Simulation summary

Within DFT-PBEsol, the band of the rock of CH3 bonded to C (mixed with the rock of CH2 bonded to C and N; the lower in wavenumber of 2 such; one mode per cell) at the reacting site before the step N-Hf(NH2)(NEtMe)2* + NH3 → N-Hf(NH2)2(NEtMe)* + HNEtMe (earlier: Hf(NEtMe)4 binds at N-H and loses NEtMe as HNEtMe, then NH3 replaces the grafted group's NEtMe with NH2, releasing HNEtMe) on β-Si3N4(0001) (NH2: 6.0 nm⁻², NH: 6.0 nm⁻²) (in-plane cell area of 1.5 nm²) (remark: not checked against measurements; rough, from few k-points) is found to have a sum of the two in-plane components of the infrared intensity per cell of 0.1 km/mol.
Within transition-state theory on PBEsol with r2SCAN+rVV10's prefactor, an isolated Hf adatom at the A step of stepped Re(0001) (square microfacet) (remark: the same calculation in r2SCAN+rVV10 missed its lab check on barriers) is found to have a k_hop,down per path (T = 25 °C) of 0.00071 s⁻¹, a k_hop,down per path (T = 100 °C) of 0.88 s⁻¹, a k_hop,down per path (T = 250 °C) of 3000 s⁻¹ and a k_hop,down per path (T = 400 °C) of 270000 s⁻¹.
Within PBEsol ΔSCF on r2SCAN geometries, an O atom (bonded to 2 Hf at 2.05 to 2.14 Å and 1 Ti at 2.06 Å; 2.8 Å from the defect's centre; 2.1 Å into the amorphous HfO2 from the electrode's outer plane) at an N vacancy (in the electrode's outer plane against the amorphous HfO2) in a stack of junction of amorphous HfO2 and amorphous SiO2 between TiN(001) slabs with its oxygen content raised by 1.7 atoms per square nanometer (remark: atoms' shifts narrowly missed their lab check; one small model of the interface; the stack has a lower, rebuilt form) is found to have an O 1s CLS vs. the same atom with the defect absent of 0.11 eV, an O 1s core-level shift in the initial-state approximation, with respect to the same atom in the absence of the defect of 0.15 eV and a final-state component of the O 1s CLS vs. the same atom in the defect-free cell of -0.04 eV.
Within DFT-HSE06, an H atom in an interstitial position near the boundary between orthorhombic HfO2(100) and amorphous Al2O3 (host a-Al2O3, depth from interface 1: 3.5 Å, bonded neighbors: 1 O at q = +1, 2 Al at q = -1) (remark: one site in one model) is found to have a total spin moment in charge state -1 of 0.00 μB, a nearest-neighbor distance of the H atom, to Al, charge state -1 of 1.703 Å and an IAO atomic charge of H for the defect in charge state -1 of -0.27 e.